Computed values

crystal & symmetry & case & functional & total magnetic moment per atom [μB per atom] \\
\hline
Pt2FeNi2Si2 & C2/m & spins 120° spiral & DFT (PBEsol) & 0.0 \\
Ru3Si & Fm-3m & - & TM & 0.5 \\